optB88-vdW//rev-vdW-DF2 predicts that the ALD surface step H₂O* + Br* → HBr* + OH* on Mo(321) with 6.3 nm⁻² of preadsorbed Br (supercell area of 1.11 nm²) (remark: the same calculation in rev-vdW-DF2 missed its lab check on clean surfaces' barriers; the saddle has no imaginary mode on a rigid slab; the saddle is mainly another motion than the bond's breaking) has an activation energy relative to the separately adsorbed reactants of 0.81 eV and a reverse reaction barrier with respect to separately adsorbed products of 0.20 eV.
rev-vdW-DF2 gives the reaction Ir(C2H4)2(Cp)* + H* → Ir(C2H4)2* + CpH* on Ir(211) (remark: this method missed its lab check; an adsorbate's ring lies on the surface, and has nearly left its metal; a lower path, on which other bonds change too, may exist; the path's real top is probably higher; only an estimate, as no saddle converged) an activation energy relative to the separately adsorbed reactants of 1.89 eV.
optB88-vdW//rev-vdW-DF2 gives the reaction Ru(C6H6)(tmm)* + O* → Ru(CH2C(CH)CH2)(C6H6)* + OH* on Ru(0001) precovered with 10.1 O per nm² (1.59 nm² cell, tmm: trimethylenemethane) (remark: the same calculation in rev-vdW-DF2 missed its lab check on clean surfaces' barriers) an activation energy relative to the separately adsorbed reactants of 1.06 eV.
optB88-vdW//rev-vdW-DF2 predicts that the reaction Rh(CH2CHCHCH2)(Cp)* + O* → Rh(cyclo[CCHCHCHCH])(CH2CHCHCH2)* + OH* on Rh(211) precovered with 7.9 O per nm² (supercell area of 1.78 nm²) (remark: the same calculation in rev-vdW-DF2 missed its lab check on clean surfaces' barriers; the layer rearranges into a higher form than its reference, and a lower one may exist; the barrier may be too high, as the path starts above the reactants' lowest state; the surface itself rearranges) has an activation energy relative to the separately adsorbed reactants of 1.86 eV.
rev-vdW-DF2 predicts that the reaction H2* + O* → OH* + H* on Al/Ru-terminated RuAl(110) (remark: this method missed its lab check; DFT didn't follow the whole path) has an activation energy relative to the separately adsorbed reactants of 1.37 eV.